Computed values

1. CoAgCu<sub>2</sub> (space group P4/mmm, No. 123): PBE lowest optical phonon at the zone centre (negative if imaginary) 88.69 cm⁻¹
2. NiCu<sub>2</sub>Al (space group F-43m, No. 216): r2SCAN lowest optical phonon at the zone centre (negative if imaginary) 177.4 cm⁻¹
3. In<sub>2</sub>Ga<sub>3</sub>P<sub>5</sub> (space group Imm2, No. 44): PBE lowest optical phonon at the zone centre (negative if imaginary) 59.41 cm⁻¹
4. ScZnAlO<sub>4</sub> (space group R3m, No. 160): r2SCAN lowest optical phonon at the zone centre (negative if imaginary) 112.0 cm⁻¹
5. Mn<sub>2</sub>IrAu (space group P4/mmm, No. 123): MACE-MPA-0 (machine-learned potential) (remark: not the ground state) lowest optical phonon at the zone centre (negative if imaginary) 65.21 cm⁻¹
6. Fe<sub>3</sub>Co (space group Pmma, No. 51): EAM (force field) lowest optical phonon at the zone centre (negative if imaginary) 72.89 cm⁻¹
7. BiSb<sub>3</sub>S<sub>3</sub>Te<sub>3</sub> (space group Cm, No. 8): SevenNet-0+D3(BJ) (machine-learned potential) lowest optical phonon at the zone centre (negative if imaginary) 22.69 cm⁻¹
8. Fe<sub>4</sub>Ni (space group Fmmm, No. 69): EAM (force field) lowest optical phonon at the zone centre (negative if imaginary) 27.90 cm⁻¹
9. IrWO5 (space group Amm2): SevenNet-l3i5 (machine-learned potential) lowest optical phonon at the zone centre (negative if imaginary) 62.38 cm⁻¹
10. lanthanum lutetium oxide (LaLuO<sub>3</sub>) (space group P2<sub>1</sub>/m, No. 11): PBE lowest optical phonon at the zone centre (negative if imaginary) 75.88 cm⁻¹
11. Cu2InGaO4 (space group P-3m1): PBEsol lowest optical phonon at the zone centre (negative if imaginary) 39.91 cm⁻¹
12. Sc<sub>4</sub>AlN<sub>5</sub> (space group I4/m, No. 87): PET-OMAD-S (machine-learned potential) lowest optical phonon at the zone centre (negative if imaginary) 108.0 cm⁻¹
13. GeBiSbTe4 (space group R3m, #160): rVV10 lowest optical phonon at the zone centre (negative if imaginary) 34.45 cm⁻¹
14. NbWMoSi<sub>6</sub> (space group Fmm2, No. 42): PBEsol lowest optical phonon at the zone centre (negative if imaginary) 144.0 cm⁻¹
15. ZnAl3C3 (space group R3m): PBEsol lowest optical phonon at the zone centre (negative if imaginary) 112.9 cm⁻¹
16. Be2YNbSi2 (space group P-3m1): PET-OMat-S (machine-learned potential) lowest optical phonon at the zone centre (negative if imaginary) 169.5 cm⁻¹
17. HfTi2N3 (space group C2/c): PBEsol lowest optical phonon at the zone centre (negative if imaginary) 121.4 cm⁻¹
18. HgZnSeTe (space group P3m1, No. 156): PBEsol lowest optical phonon at the zone centre (negative if imaginary) 28.60 cm⁻¹
19. MgCdZnO<sub>3</sub> (space group P3m1, No. 156): PBEsol lowest optical phonon at the zone centre (negative if imaginary) 46.61 cm⁻¹
20. Ti<sub>3</sub>MoN<sub>2</sub> (space group Imm2, No. 44): PET-OMat-S (machine-learned potential) lowest optical phonon at the zone centre (negative if imaginary) 156.1 cm⁻¹
21. SSb4SeTe4 (space group Pm): PET-OMat-S+D3(BJ) (machine-learned potential) lowest optical phonon at the zone centre (negative if imaginary) 43.02 cm⁻¹
22. NbSiC2 (space group P63mc): LDA lowest optical phonon at the zone centre (negative if imaginary) 66.97 cm⁻¹
23. SnGeSi<sub>4</sub> (space group P3m1, No. 156): PBE lowest optical phonon at the zone centre (negative if imaginary) 57.06 cm⁻¹
24. Zn<sub>6</sub>SeTe<sub>5</sub> (space group C2, No. 5): SevenNet-0+D3(BJ) (machine-learned potential) lowest optical phonon at the zone centre (negative if imaginary) 45.37 cm⁻¹